First-principles data

Task: estimate the RPBE//rev-vdW-DF2 result for the elementary step Al(CH3CH(CH2)CH3)3* + RuF5* → Al(CH3CH(CH2)CH3)3F* + RuF4* on RuAl(110) with mixed Al/Ru termination (remark: close to its periodic image, so may depend on the cell's size; further bonds break past the saddle).
Answer: activation barrier from reactants adsorbed at infinite separation 0.73 eV

Q: What does RPBE//rev-vdW-DF2 give for the surface step NH2* + O* → NH* + OH* on the (100) face of iridium (remark: a lower minimum lies just before the saddle)?
A: The activation barrier from reactants adsorbed at infinite separation is 0.36 eV.